Computed values

r²SCAN+rVV10 with PBEsol's Born charges and ε∞ run on rocksalt MgO with 4 Mg replaced by Ba in a supercell of 16 formula units, one quasi-random cell, stress-free, space group P1, pseudocubic axes a ≤ b ≤ c, single domain at 0 K and fixed strain (remark: not checked against measurements; the rock-salt cell is probably only metastable; the rock-salt cell is partly reconstructed; r2SCAN+rVV10 misses the rise in permittivity seen in real (Be,Mg)O films) finished: large-signal εr (E ∥ c, ±1 MV/cm) = 14.1, P(1 MV/cm) − P(0) along c in the stiffer sense = 1.13 μC/cm2, volumetric energy density stored at a c-axis bias of 1 MV/cm of the stiffer polarity = 0.56 J/cm³, field-induced polarisation along c at 1 MV/cm, softer sense = 1.19 μC/cm2, stored energy density at 1 MV/cm along c (softer field polarity) = 0.61 J/cm³
RPBE on rescaled rev-vdW-DF2 geometries run on P in-diffusion at Al/Ir-terminated IrAl(110), 2.0 P atoms/nm², from its most stable site on the surface to that 2.15 to 4.3 Å deep (remark: not checked against measurements; a whole plane shifted sideways, so it may depend on the slab's size; a lower route may have been missed; the saddle leads to a state with a displaced host atom) finished: ZPE-uncorrected overall barrier = 5.90 eV
DD-PBE0 on HSE06 geometries run on carbon (Fd-3m), Mg–Ge defect pair (Mg_C–Ge_C), charge -1, spin 1/2, about Cs symmetry, nucleus: C with 2 C at 1.44 Å, 1 Mg at 1.81 Å and 1 Ge at 2.01 Å, with the most spin finished: ¹³C isotropic hyperfine parameter a_iso = 135 MHz, b(¹³C) (where A∥ = a + 2b) = 47.2 MHz, ∫(ρ↑ − ρ↓) dV over the atom's Voronoi cell = 0.398 electrons
PBEsol on HSE06 geometries run on alpha-aluminum(III) oxide (R-3c), Cr incorporated on the Al sublattice (Cr_Al), charge -2, spin 5/2, about C3 symmetry finished: summed spin population Σρ(Al) = 0.12 electrons, summed spin population Σρ(Cr) = 4.24 electrons, summed spin population Σρ(O) = 0.64 electrons